ordered Ge₀.₁Si₀.₉ (I4̄m2), neutral germanium vacancy, 50-atom simulation cell
functional: DFT-PBEsol
calculated energy gap between occupied and unoccupied states: 0.000 eV

rock-salt PbSe (Fm-3m), neutral Se vacancy, 32-atom cell
functional: mBJ
calculated energy gap between occupied and unoccupied states: 0.000 eV

chalcopyrite AgGaSe₂, cadmium-for-silver substitution, 12.5% Cd substitution
functional: DFT-PBEsol
calculated energy gap between occupied and unoccupied states: 0.000 eV

SnBi2Sb2Te7 (P-3m1), neutral Sn-on-Bi antisite, 36-atom cell
functional: r²SCAN+rVV10
calculated energy gap between occupied and unoccupied states: 0.000 eV

ordered Al₀.₂₅In₀.₇₅As (P4̄3m)
functional: DFT-PBE
calculated energy gap between occupied and unoccupied states: 0.028 eV

AlB₂P₃ (P3m1), germanium-for-boron substitution (site 1 of 2), site fraction 1/8
functional: r²SCAN+D3(BJ)
calculated energy gap between occupied and unoccupied states: 0.000 eV

ZrTiO4 (Pmc21), neutral Ti vacancy, 24-atom cell
functional: DFT-PBEsol
calculated energy gap between occupied and unoccupied states: 0.608 eV

KAuF₄ (I4/mcm), oxygen-for-fluorine substitution, site fraction 1/16
functional: HSE06@PBE
calculated energy gap between occupied and unoccupied states: 2.888 eV
total spin moment per cell: 1 μ_B
maximum atom-resolved spin moment: 0.470 μ_B

ZnO (P42/mnm), Cu substituting for Zn, 25% Cu
functional: DFT-PBEsol
calculated energy gap between occupied and unoccupied states: 0.000 eV

GaBP₂ (R3m), cadmium-for-gallium substitution, 25% Cd substitution
functional: DFT-PBE
calculated energy gap between occupied and unoccupied states: 0.000 eV

ordered Ge₀.₂₅Si₀.₇₅O₂ (C2/m), nitrogen-for-oxygen substitution (site 1 of 3), site fraction 1/24
functional: PBE0
calculated energy gap between occupied and unoccupied states: 3.657 eV
total spin moment per cell: 1 μ_B
maximum atom-resolved spin moment: 0.603 μ_B

Sc₅GaN₆ (P3̄m1), neutral fluorine interstitial, 48-atom simulation cell
functional: r²SCAN+D3(BJ)-ATM
calculated energy gap between occupied and unoccupied states: 0.000 eV

GeSb₂Se₂Te₂ (R3m), neutral selenium vacancy (6-fold site), 28-atom simulation cell
functional: DFT-PBE
calculated energy gap between occupied and unoccupied states: 0.066 eV

GeSb₄Te₄ (P3̄m1), bismuth-for-antimony substitution (6-fold site), site fraction 1/16
functional: revPBE
calculated energy gap between occupied and unoccupied states: 0.000 eV

Ge₅Si (P3m1), phosphorus-for-silicon substitution (site 2 of 2), site fraction 1/6
functional: HSEsol
remark: doubtful: the moment doesn't fit the electron count, so bands are partly filled on this k-mesh
calculated energy gap between occupied and unoccupied states: 0.000 eV
total spin moment per cell: 0.500 μ_B
maximum atom-resolved spin moment: 0.027 μ_B

IrCoSi₂ (P2₁), neutral silicon on the cobalt site, 32-atom simulation cell
functional: DFT-PBEsol
calculated energy gap between occupied and unoccupied states: 0.000 eV

ordered GaTe₀.₅S₀.₅ (P6̄m2), neutral tellurium on the sulfur site, 32-atom supercell, +1.5% in-plane biaxial strain, (0001)-oriented in the ordered crystal's frame
functional: PBE+D3(BJ)
calculated energy gap between occupied and unoccupied states: 0.035 eV

K₂SbNbO₆ (Pmm2), neutral antimony vacancy, 40-atom simulation cell
functional: DFT-HSE06
calculated energy gap between occupied and unoccupied states: 0.000 eV
maximum atom-resolved spin moment: 0.750 μ_B

Ge (P43212), neutral Ge vacancy (site 1 of 2), 24-atom cell
functional: GFN1-xTB (tight binding)
calculated energy gap between occupied and unoccupied states: 0.000 eV

Ag₂Se (P2₁2₁2₁), mercury-for-silver substitution (10-fold site), site fraction 1/16
functional: DFT (LDA)
calculated energy gap between occupied and unoccupied states: 0.000 eV

Ga₂AlP₂Sb (Imm2), iron-for-gallium substitution (next to 2 P and 2 Sb), -2.25% biaxial strain in the (001) plane ({001} in the parent tetragonal cell), 1/10 doping
functional: DFT-r2SCAN
calculated energy gap between occupied and unoccupied states: 0.000 eV

Co₃InPbS₂ (R3̄m), gallium-for-indium substitution, site fraction 1/4
functional: DFT (LDA)
calculated energy gap between occupied and unoccupied states: 0.190 eV

Al₂NP (R3m)
functional: DFT-r2SCAN
calculated energy gap between occupied and unoccupied states: 0.000 eV

ordered Mo₀.₇₅W₀.₂₅S₂ (Imm2), neutral sulfur vacancy (site 2 of 4), 24-atom simulation cell
functional: optB88-vdW
calculated energy gap between occupied and unoccupied states: 0.195 eV